DFT results

With r2SCAN+rVV10, we obtain for the etch step *AlBr + HBr(g) → *AlBr-Br + H (on 1 Br) (HBr splitting its H-Br bond; once the site has reacted with 1 HBr) on clean amorphous Al<sub>2</sub>O<sub>3</sub> surface (before the step the site Al has bonds of 1.71, 1.79 and 1.82 (to O) and 2.27 Å (to Br), 1.11 nm² slab cell) (remark: one patch of a glass that a learned potential made) a zero-point correction to the activation barrier (from the adsorbed state) of -0.02 eV, a zero-point correction to the transition-state energy (relative to the separated reactants) of 0.01 eV and a zero-point correction to the adsorption energy before reaction of 0.03 eV.